| Formula | System | Functional | Remark | Initial-state In 1s binding-energy shift (relative to its element's mean in the defect-free film) [eV] | Initial-state In 1s binding-energy shift (relative to the same atom without the defect) [eV] |
|---|---|---|---|---|---|
| melt-quenched amorphous InGaZnO$_4$ (quench rate 3 K/ps) | In atom (bonded to 5 O; to 6 O without the defect; 3.52 Å from the defect) at an O vacancy holding one H (charge -1; as H on metal; the missing O was bonded to 2 In and 1 Ga; nearest metals Ga at 1.7 Å, In at 1.8 Å, In at 2.2 Å, Ga at 3.3 Å and Zn at 3.5 Å) | r2SCAN | not checked against measurements; a learned potential made the glass; it may ionize in a larger cell; metals trap two of the electrons, and in HSE06 such forms are almost never as stable as charge +1; without the cell's charged background, about 0.2 eV higher per unit of positive charge; with the core hole its sign may differ | -0.11 | 0.01 |